First-principles data

PBEsol gives Pt5Se4 (space group P21/c) a superconducting temperature at other mu star (0.10) of 0.00 K and a superconducting temperature at other mu star (0.16) of 0.00 K.